DFT results

zincblende Si0.5Ge0.5(110) surface, 11.8 Å film, hydrogen-capped; HSE06@PBE; electron affinity χ 3.2 eV
In2AlN3(100) surface (No. 36), 5.1 Å film; HSE06@PBE; electron affinity χ 4.2 eV
3R-copper indium oxide(11-20) surface, 8.4 Å film; PBE+D3; electron affinity χ 4.5 eV
SrCa3O4 (C2/m), (010) surface, 8.6 Å film; DFT-PBEsol; electron affinity χ 1.4 eV
hafnium diselenide (HfSe2), free-standing 2D crystal; DFT-PBEsol; electron affinity χ 5.0 eV
ordered HgSe0.5Te0.5(110) surface (No. 26), 7.7 Å film; PBE+D4; electron affinity χ 4.4 eV
zinc silicon nitride (ZnSiN2) (No. 160), (11-20)-oriented surface, 9.2 Å film; DFT-PBE; electron affinity χ 4.2 eV
Li2NbBiO6 (R-3), (11-20) surface, 10.5 Å film; DFT-PBE; electron affinity χ 6.3 eV
wurtzite InAs (P63mc), (10-10) surface, 11.2 Å film; PBE+D3(BJ); electron affinity χ 4.2 eV [observed: InAs (phase not stated): electron affinity 4.9 eV (vacuum-cleaved surface)]
In2Ga4SeS5, neutral sulfur-site vacancy (site 1 of 5) in a sheet, 36-atom cell; PBE+D3 (remark: doubtful); electron affinity χ 4.5 eV
GaAlAsP (Cm), (010) surface, 11.8 Å film; r2SCAN+D4; electron affinity χ 4.2 eV
wurtzite-derived magnesium germanium nitride(010) surface, 13.3 Å film; DFT-PBE; electron affinity χ 3.2 eV